We ran r²SCAN+D3(BJ)-ATM on a neutral Si vacancy (site 1 of 2) in CaZnSi2N4 (I-4) (40-atom cell, from the pure elements) and found that its defect formation enthalpy ΔH_f is 10.04 eV. We ran r2SCAN on a neutral Ca vacancy in CaLa2SbN (P4/mmm) (30-atom cell, from the pure elements) and found that its defect formation enthalpy ΔH_f is -0.04 eV. We ran SCAN on a neutral Ge-on-Sn antisite defect (Ge_Sn) in Hf₂SnGeO₈ (Pmmm) (48-atom cell, from the pure elements) (remark: doubtful: it includes the strain energy of another functional's geometry) and found that its defect formation enthalpy ΔH_f is 0.27 eV. When the neutral Tc vacancy (V_Tc) in FeSi-type TcSi (32-atom cell, Tc-rich) is calculated with OFR2 (remark: doubtful: it includes the strain energy of another functional's geometry), the defect formation enthalpy ΔH_f is 2.00 eV. We ran r²SCAN+SOC on a neutral Pd-on-Ti antisite defect (Pd_Ti) (site 2 of 3) in Ti₅Pd₃ (P4/mmm) (32-atom cell, Ti-rich) and found that its defect formation enthalpy ΔH_f is 1.48 eV. When the neutral Al vacancy (V_Al) (site 1 of 2) in GaAl₄Se₇ (Pmn2₁) (24-atom cell, from the pure elements) is calculated with OFR2 (remark: doubtful: it includes the strain energy of another functional's geometry), the defect formation enthalpy ΔH_f is 3.00 eV. We ran SOGGA on the neutral Mg vacancy (V_Mg) in MgHgS₂ (I-42d) (40-atom cell, from the pure elements) (remark: doubtful: it includes the strain energy of another functional's geometry) and found that its defect formation enthalpy ΔH_f is 5.54 eV. We ran MACE-MPA-0 (machine-learned potential) on a neutral Ir vacancy in Ti2IrGe2 (P4/mnc) (40-atom cell, from the pure elements) and found that its defect formation enthalpy ΔH_f is 1.86 eV. We ran rVV10 on neutral H at an interstitial site (Hᵢ) in Pb₄S₃Te (Cm) (32-atom cell, from the pure elements) and found that its defect formation enthalpy ΔH_f is 0.78 eV. We ran HSE06 on a neutral Sn-on-Ge antisite defect (Sn_Ge) in La₂SnGe₂ (P4/mbm) (30-atom cell, from the pure elements) (remark: doubtful: it includes the strain energy of another functional's geometry) and found that its defect formation enthalpy ΔH_f is 0.32 eV. We ran r²SCAN+rVV10 on neutral interstitial Sb (Sbᵢ) in MgLa₂Ni₃Sb₄ (P-4m2) (30-atom cell, from the pure elements) (remark: doubtful: it includes the strain energy of another functional's geometry) and found that its defect formation enthalpy ΔH_f is 2.73 eV. When a neutral B interstitial in AgAl5 (P3m1) (48-atom cell, Al-rich) is calculated with rev-vdW-DF2 (remark: doubtful: it includes the strain energy of another functional's geometry), the defect formation enthalpy ΔH_f is 1.02 eV. When a neutral Se-on-Nb antisite defect (Se_Nb) in NbNi₂Te₂Se (P-1) (36-atom cell, from the pure elements) is calculated with HSE06 (remark: doubtful: it includes the strain energy of another functional's geometry), the defect formation enthalpy ΔH_f is 3.42 eV. When the neutral O vacancy (V_O) (site 1 of 2) in LuSi₂TaO₈ (I-4m2) (36-atom cell, from the pure elements) is calculated with SevenNet-l3i5 (machine-learned potential), the defect formation enthalpy ΔH_f is 5.63 eV. We ran r2SCAN on neutral O at an interstitial site (Oᵢ) in Zr₄AlN₂ (Cmcm) (28-atom cell, from the pure elements) and found that its defect formation enthalpy ΔH_f is -3.93 eV. We ran r2SCAN on a neutral Pd-on-Ti antisite defect (Pd_Ti) in TiPdIn (P6₃/mmc) (36-atom cell, from the pure elements) and found that its defect formation enthalpy ΔH_f is -0.13 eV.